Crystal, Functional, Remark, Thermochemical threshold energy at 0 K [eV]
the gas-phase ion-pair formation e⁻ + Mg(vinyl)Cl → Mg(vinyl)⁺ + Cl⁻ + e⁻, CCSD(T)//ωB97X-D3(BJ), not checked against measurements, 8.06
polar dissociation of an isolated WHCl molecule to WH⁺ and Cl⁻ by electron impact, ωB97M-V//ωB97X-D3(BJ), not checked against measurements, 8.78
the gas-phase dissociative electron attachment e⁻ + MoCl2(OEt) → MoCl2 + OEt⁻, ωB97M-V//ωB97X-D3(BJ), not checked against measurements, 2.26
GeBr₃⁻ + F dissociation channel of electron attachment to an isolated GeFBr₃ molecule, ωB97M-V//ωB97X-D3(BJ), not checked against measurements, 1.06